{"formula": "wurtzite AlN", "sg": "P63mc", "case": "Ca on Al's site next to Sc on Al's site, charge +1, spin 1, about Cs symmetry, nucleus: Al with 4 N at 1.85 to 1.94 Å, 1.94 Å from the atom with the most spin, mean of 2 alike", "xc": "PBEsol on HSE06 geometries", "²⁷Al quadrupolar coupling constant [MHz]": 7.93, "spin-up minus spin-down electron count in the atom's Voronoi cell [electrons]": 0.001}
{"formula": "corundum (aluminium oxide)", "case": "C–La complex (C_{Al}–La_{Al}), charge 0, spin 1/2, about C1 symmetry, nucleus: Al with 6 O at 1.83 to 1.98 Å, 2.67 Å from the atom with the most spin", "xc": "DD-PBE0 on HSE06 geometries", "²⁷Al quadrupolar coupling constant [MHz]": 1.27, "spin-up minus spin-down electron count in the atom's Voronoi cell [electrons]": 0.008}